Simulation summary

DFT (r2SCAN) gives Ca2Zn3O5 (R-3m) a density ρ of 5.260 g/cm^3, an average nearest-neighbour interatomic distance of 2.216 Å, a length of lattice vector a of 3.198 Å, a lattice parameter c of 38.10 Å and a mean distance d$_{avg}$ of the 6 nearest atoms from the Ca site of 2.322 Å.
hybrid DFT (HSE06) gives cesium tin bromide (R$\bar{3}$c, no. 167) a density ρ of 4.093 g/cm^3, an average nearest-neighbour interatomic distance of 3.111 Å, a length of lattice vector a of 8.307 Å, a lattice parameter c of 20.01 Å and a mean distance d$_{avg}$ of the 6 nearest atoms from the Sn site of 2.946 Å.
DFT (r2SCAN) gives PtIrSi (F$\bar{4}$3m, no. 216) a density ρ of 15.34 g/cm^3, an average nearest-neighbour interatomic distance of 2.444 Å, a length of lattice vector a of 5.644 Å and a mean distance d$_{avg}$ of the 4 nearest atoms from the Ir site of 2.444 Å.
DFT (r2SCAN) predicts that Nb$_{3}$W$_{5}$ (Im$\bar{3}$m, no. 229) has a density ρ of 15.02 g/cm^3, an average nearest-neighbour interatomic distance of 2.781 Å, a length of lattice vector a of 6.422 Å and a mean distance d$_{avg}$ of the 8 nearest atoms from the Nb site of 2.781 Å.
DFT (r2SCAN) gives TaRhNi (P6$_{3}$/mmc, no. 194) a density ρ of 13.73 g/cm^3, an average nearest-neighbour interatomic distance of 2.519 Å, a length of lattice vector a of 4.247 Å, a lattice parameter c of 5.304 Å and a mean distance d$_{avg}$ of the 14 nearest atoms from the Rh site of 2.768 Å.
DFT (r2SCAN) gives In$_{4}$Al$_{3}$N$_{6}$As (R3m, no. 160) a density ρ of 5.567 g/cm^3, an average nearest-neighbour interatomic distance of 2.034 Å, a length of lattice vector a of 3.456 Å, a lattice parameter c of 60.49 Å and a mean distance d$_{avg}$ of the 4 nearest atoms from the N site of 2.092 Å.
DFT (PBEsol) gives AuTlSe$_{2}$ (C2, no. 5) a density ρ of 8.555 g/cm^3, an average nearest-neighbour interatomic distance of 2.514 Å, a length of lattice vector a of 6.108 Å, a cell length b of 6.143 Å, a β (conventional cell) of 91.65 degrees and a mean distance d$_{avg}$ of the 4 nearest atoms from the Tl site of 2.727 Å.
DFT (r2SCAN) gives Ba$_{4}$OSe$_{3}$ (R$\bar{3}$m, no. 166) a density ρ of 5.175 g/cm^3, an average nearest-neighbour interatomic distance of 3.148 Å, a length of lattice vector a of 4.482 Å, a lattice parameter c of 44.40 Å and a mean distance d$_{avg}$ of the 6 nearest atoms from the O site of 2.949 Å.
DFT (r2SCAN) predicts that MoB3 (R-3m) has a density ρ of 5.814 g/cm^3, an average nearest-neighbour interatomic distance of 1.872 Å, a length of lattice vector a of 5.208 Å, a lattice parameter c of 9.365 Å and a mean distance d$_{avg}$ of the 12 nearest atoms from the Mo site of 2.336 Å.
DFT (r2SCAN) gives Cr$_{2}$Ir$_{5}$Au (I4/mmm, no. 139) a density ρ of 18.42 g/cm^3, an average nearest-neighbour interatomic distance of 2.715 Å, a length of lattice vector a of 5.459 Å, a lattice parameter c of 7.638 Å, a mean interatomic distance between iridium and its 12 nearest neighbouring atoms of 2.720 Å and a mean interatomic distance between gold and its 12 nearest neighbouring atoms of 2.720 Å.
DFT (PBEsol) predicts that AuCa (Cmcm, no. 63) has a density ρ of 7.212 g/cm^3, an average nearest-neighbour interatomic distance of 2.854 Å, a length of lattice vector a of 5.596 Å, a lattice parameter c of 4.905 Å and a mean distance d$_{avg}$ of the 5 nearest atoms from the Ca site of 2.997 Å.
DFT (r2SCAN) gives BeMg$_{2}$CdTe$_{4}$ (P$\bar{4}$2m, no. 111) a density ρ of 4.550 g/cm^3, an average nearest-neighbour interatomic distance of 2.614 Å, a length of lattice vector a of 6.281 Å, a lattice parameter c of 6.296 Å, a mean interatomic distance between cadmium and its 4 nearest neighbouring atoms of 2.831 Å and a mean interatomic distance between magnesium and its 4 nearest neighbouring atoms of 2.790 Å.
DFT (r2SCAN) predicts that ZnGa2SnAs4 (I-42m) has a density ρ of 5.391 g/cm^3, an average nearest-neighbour interatomic distance of 2.474 Å, a length of lattice vector a of 5.761 Å, a lattice parameter c of 11.57 Å and a mean distance d$_{avg}$ of the 4 nearest atoms from the Zn site of 2.448 Å.
DFT (PBEsol) gives K$_{2}$AgNbO$_{4}$ (I$\bar{4}$, no. 82) a density ρ of 3.768 g/cm^3, an average nearest-neighbour interatomic distance of 2.106 Å, a length of lattice vector a of 5.631 Å, a lattice parameter c of 9.534 Å and a mean distance d$_{avg}$ of the 4 nearest atoms from the Ag site of 2.304 Å.
DFT (r2SCAN) gives ZrRhBi (F$\bar{4}$3m, no. 216) a density ρ of 10.18 g/cm^3, an average nearest-neighbour interatomic distance of 2.774 Å, a length of lattice vector a of 6.407 Å and a mean distance d$_{avg}$ of the 4 nearest atoms from the Bi site of 2.774 Å.
hybrid DFT (HSE06) gives Zn6SeS5 (P-62m) a density ρ of 5.144 g/cm^3, an average nearest-neighbour interatomic distance of 2.510 Å, a length of lattice vector a of 6.294 Å, a lattice parameter c of 5.942 Å and a mean distance d$_{avg}$ of the 6 nearest atoms from the Zn site of 2.572 Å.
DFT (r2SCAN) predicts that vanadium diboride (R$\bar{3}$m, no. 166) has a density ρ of 4.851 g/cm^3, an average nearest-neighbour interatomic distance of 1.872 Å, a length of lattice vector a of 2.932 Å, a lattice parameter c of 20.02 Å and a mean distance d$_{avg}$ of the 10 nearest atoms from the V site of 2.257 Å. When VB2 (hexagonal, P6/mmm) is measured, the density is 5.1 g/cm³ (X-ray).
r²SCAN+rVV10 gives ZrHf$_{2}$S$_{2}$Se$_{4}$ (P$\bar{3}$m1, no. 164) a density ρ of 6.265 g/cm^3, an average nearest-neighbour interatomic distance of 2.620 Å, a length of lattice vector a of 3.723 Å, a lattice parameter c of 18.29 Å and a mean distance d$_{avg}$ of the 6 nearest atoms from the Hf site of 2.613 Å.
DFT (r2SCAN) gives KTlO$_{2}$ (P6$_{3}$/mmc, no. 194) a density ρ of 7.280 g/cm^3, an average nearest-neighbour interatomic distance of 2.422 Å, a length of lattice vector a of 3.441 Å, a lattice parameter c of 12.26 Å and a mean distance d$_{avg}$ of the 6 nearest atoms from the Tl site of 2.321 Å.
DFT (r2SCAN) gives Li$_{2}$AlGaS$_{3}$Se (P1, no. 1) a density ρ of 2.867 g/cm^3, an average nearest-neighbour interatomic distance of 2.323 Å, a length of lattice vector a of 5.619 Å, a cell length b of 5.683 Å, a lattice parameter c of 6.514 Å and a mean interatomic distance between gallium and its 4 nearest neighbouring atoms of 2.316 Å.
DFT (r2SCAN) predicts that Mo$_{5}$WH$_{6}$ (P$\bar{6}$2m, no. 189) has a density ρ of 10.63 g/cm^3, an average nearest-neighbour interatomic distance of 2.057 Å, a length of lattice vector a of 5.044 Å, a lattice parameter c of 4.748 Å, a mean interatomic distance between tungsten and its 6 nearest neighbouring atoms of 2.055 Å and a mean interatomic distance between molybdenum and its 6 nearest neighbouring atoms of 2.059 Å.
DFT (r2SCAN) predicts that Sc$_{2}$MoAl$_{5}$ (I4mm, no. 107) has a density ρ of 3.911 g/cm^3, an average nearest-neighbour interatomic distance of 2.692 Å, a length of lattice vector a of 6.261 Å, a lattice parameter c of 6.949 Å and a mean radius of the first coordination shell around the aluminum site of 2.839 Å.
DFT (r2SCAN) predicts that Na$_{2}$CaMgAs$_{2}$ (P$\bar{4}$m2, no. 115) has a density ρ of 2.761 g/cm^3, an average nearest-neighbour interatomic distance of 2.846 Å, a length of lattice vector a of 4.663 Å, a lattice parameter c of 7.195 Å and a mean distance d$_{avg}$ of the 14 nearest atoms from the Na site of 3.602 Å.
DFT (r2SCAN) predicts that InGaBSb3 (Imm2) has a density ρ of 5.765 g/cm^3, an average nearest-neighbour interatomic distance of 2.543 Å, a length of lattice vector a of 4.177 Å, a cell length b of 4.186 Å, a lattice parameter c of 18.47 Å and a mean radius of the first coordination shell around the antimony site of 2.569 Å.
DFT (r2SCAN) gives AgYGaSn (Pmmm) a density ρ of 7.444 g/cm^3, an average nearest-neighbour interatomic distance of 3.092 Å, a length of lattice vector a of 4.324 Å, a cell length b of 4.421 Å, a lattice parameter c of 4.495 Å and a mean distance d$_{avg}$ of the 12 nearest atoms from the Ag site of 3.121 Å.
DFT (PBEsol) predicts that BiSbOS2 (Ima2) has a density ρ of 6.583 g/cm^3, an average nearest-neighbour interatomic distance of 2.409 Å, a length of lattice vector a of 5.585 Å, a cell length b of 6.748 Å, a lattice parameter c of 11.00 Å and a mean distance d$_{avg}$ of the 2 nearest atoms from the Sb site of 2.229 Å.
DFT (r2SCAN) gives TaNb2Sb3 (I41md) a density ρ of 9.548 g/cm^3, an average nearest-neighbour interatomic distance of 2.792 Å, a length of lattice vector a of 3.724 Å, a lattice parameter c of 36.72 Å and a mean distance d$_{avg}$ of the 6 nearest atoms from the Sb site of 2.804 Å.
hybrid DFT (HSE06) predicts that Mg$_{2}$AlNbO$_{6}$ (Fm$\bar{3}$m, no. 225) has a density ρ of 4.101 g/cm^3, an average nearest-neighbour interatomic distance of 2.012 Å, a length of lattice vector a of 7.538 Å and a mean distance d$_{avg}$ of the 12 nearest atoms from the Mg site of 2.666 Å.
DFT (PBEsol) predicts that V$_{3}$In (Pm$\bar{3}$n, no. 223) has a density ρ of 7.534 g/cm^3, an average nearest-neighbour interatomic distance of 2.525 Å, a length of lattice vector a of 4.905 Å and a mean distance d$_{avg}$ of the 12 nearest atoms from the In site of 2.742 Å.
DFT (r2SCAN) gives LaAu$_{4}$Sn (P6/mmm, no. 191) a density ρ of 12.95 g/cm^3, an average nearest-neighbour interatomic distance of 2.914 Å, a length of lattice vector a of 4.768 Å, a lattice parameter c of 6.809 Å and a mean distance d$_{avg}$ of the 14 nearest atoms from the La site of 3.320 Å.
r²SCAN+D3(BJ) predicts that AsSeBr (P2$_{1}$/m, no. 11) has a density ρ of 4.858 g/cm^3, an average nearest-neighbour interatomic distance of 2.598 Å, a length of lattice vector a of 6.374 Å, a cell length b of 3.784 Å, a lattice parameter c of 6.628 Å and a β (conventional cell) of 91.08 degrees.
hybrid DFT (HSE06) gives SrPbSe2 (P4/mmm) a density ρ of 6.252 g/cm^3, an average nearest-neighbour interatomic distance of 3.108 Å, a length of lattice vector a of 4.398 Å, a lattice parameter c of 6.216 Å and a mean distance d$_{avg}$ of the 6 nearest atoms from the Pb site of 3.109 Å.